DFT results

At the rSCAN level, rock salt zinc monoxide (Fm-3m, cubic) shows a calculated direct gap Eg,dir of 3.052 eV. Measurements on ZnO (wurtzite, P63mc) find a band gap of 3.37 eV.
At the HSE06 level, lithium scandium oxide (I41/amd, tetragonal) shows a calculated direct gap Eg,dir of 5.747 eV.
At the HSE06@PBE level, LiHF2 (I4/mcm) shows a calculated direct gap Eg,dir of 10.35 eV.
According to LDA, rock salt barium monoselenide (Fm-3m, cubic) has a calculated direct gap Eg,dir of 1.901 eV. Experiment gives it a smallest direct gap of 3.66 eV (NaCl type, single crystal, 2 K, direct gap at X point).
At the HSE06 level, zinc-blende InP (F-43m) (+3% uniaxial strain along [001], other dimensions held) shows a calculated direct gap Eg,dir of 1.252 eV. In the lab, unstrained InP (F-43m) shows a band gap of 1.35 eV (300 K).
At the HSE06 level, SiGe (P-6m2) shows a calculated direct gap Eg,dir of 1.138 eV.
According to PBEsol, ordered ZnS0.5Te0.5 (P3m1, trigonal) (ε_biax = +2% in the (0001) plane) has a calculated direct gap Eg,dir of 0.240 eV.
At the PBEsol level, rock salt muriate of potash (Fm-3m, cubic) shows a calculated direct gap Eg,dir of 5.090 eV. In experiments on it, the band gap is 8.5 eV (NaCl type).
According to GW (G0W0 from PBE), rutile-type magnesium dihydride has a calculated direct gap Eg,dir of 6.650 eV.
According to HSE06@PBE, zinc blende gallium monophosphide (F-43m, cubic) ((001) plane strained biaxially by +1%, remaining dimensions unchanged) has a calculated direct gap Eg,dir of 2.562 eV. Measurements on unstrained GaP (zincblende, F-43m) find a smallest direct gap of 2.78 eV (300 K, at zone centre).
At the HSE06 level, rutile SnO2 (P42/mnm) (+0.75% biaxial strain in the (001) plane) shows a calculated direct gap Eg,dir of 2.550 eV. In experiments on unstrained SnO2 (P42/mnm), the band gap is 3.6 eV (0 K).
At the HSE06@PBE level, RbO3Br (R3m) (+0.5% biaxial strain in the (0001) plane) shows a calculated direct gap Eg,dir of 5.286 eV.
According to GW (G0W0 from PBE), cubic boron monoarsenide has a calculated direct gap Eg,dir of 4.106 eV. Experiment gives BAs (F-43m) a smallest direct gap of 4.12 eV (298 K, ellipsometry).
At the PBE level, rock-salt CsBr (Fm-3m) shows a calculated direct gap Eg,dir of 4.281 eV. Experiment gives CsBr (CsCl type, Pm-3m) a band gap of 7.3 eV (mostly low-temperature values).
According to PBEsol, In2AlAs3 (I-4m2, tetragonal) (in the In2AlP3 lattice) has a calculated direct gap Eg,dir of 0.886 eV.
At the GW (G0W0 from LDA) level, B3 aluminum monophosphide ((110) plane strained biaxially by +1.6%, remaining dimensions unchanged) shows a calculated direct gap Eg,dir of 3.603 eV. In experiments on unstrained AlP (zincblende, F-43m), the smallest direct gap is 3.62 eV (298 K).
At the LDA level, ordered AlP0.25As0.75 (R3m, rhombohedral) shows a calculated direct gap Eg,dir of 1.963 eV.
According to HSE06@PBE, CuPt-ordered In0.5Al0.5P (R3m, rhombohedral) has a calculated direct gap Eg,dir of 2.395 eV. Experimentally, In0.5Al0.5P (alloy, F-43m) has a smallest direct gap of 2.61 eV (film, 6e+17 carriers per cm³, p-type cladding layer in laser structure, photoreflectance).
According to HSE06, lithium hydride (Fm-3m, cubic) (under 5 GPa pressure) has a calculated direct gap Eg,dir of 3.963 eV.
According to GW (G0W0 from LDA), rock-salt MgSe (Fm-3m) (at 1.5 GPa) has a calculated direct gap Eg,dir of 3.757 eV. When MgSe (zinc blende, F-43m) at ambient pressure is measured, the band gap is 4.05 eV (300 K).
At the vdW-DF-cx level, MgAl2GeN4 (I-4, tetragonal) shows a calculated direct gap Eg,dir of 2.893 eV.
According to PBEsol, antifluorite sodium monosulfide (Fm-3m, cubic) ((001) plane strained biaxially by +2%, remaining dimensions unchanged) has a calculated direct gap Eg,dir of 2.283 eV.
At the HSE06@PBE level, BaMg2Bi2 (P-3m1, trigonal) shows a calculated direct gap Eg,dir of 1.206 eV.
According to GW (G0W0 from PBE), 3C-SiC (F-43m) has a calculated direct gap Eg,dir of 5.618 eV. In experiments on it, the smallest direct gap is 6.0 eV (3C, 298 K).